Simulation summary

CuFeMg₁₄O₁₆ (Pmmm) | r²SCAN+U | elastic constant (C44) 140 GPa | elastic constant (C55) 145 GPa | elastic constant (C66) 141 GPa
AgNaSe (Pnma) | r2SCAN | energy of formation -0.75 eV/atom